DFT results

crystal & symmetry & system & experiment & theory & remark & highest zone-center phonon frequency [cm⁻¹] \\
\hline
TiRh$_3$ & Pm$\bar{3}$m & uniaxially strained by +3% along [111], zero transverse strain & - & BEEF-vdW & without LO-TO splitting & 215 \\
rhombohedral BiFeO3 & R3c & -2% biaxial strain in the (0001) plane & unstrained BiFeO3 (rhombohedral R3c): highest zone-centre phonon = 525 cm⁻¹ (bulk sample, E mode, Raman spectroscopy) & HSE06 & without LO-TO splitting & 700 \\
CdZn$_5$SSe$_5$ & Cm & shear strain of +3.6% between the [001] and [010] directions & - & r2SCAN & without LO-TO splitting & 307 \\
TiIrCoAl & F-43m & at 16 GPa & - & HSE06 & without LO-TO splitting & 364 \\
Pb$_3$S$_2$Se & C2/c & -2.4% (001) biaxial strain & - & r2SCAN & without LO-TO splitting & 216 \\
CsYLuF$_7$ & Amm2 & - & - & r2SCAN & without LO-TO splitting & 497 \\
Bi2Sb2SSeTe4 & Cm & +2% uniaxial strain along [001], other dimensions held & - & r2SCAN+D3(BJ) & without LO-TO splitting & 219 \\
CaAlLaAg & P4mm & - & - & PBEsol & without LO-TO splitting & 215 \\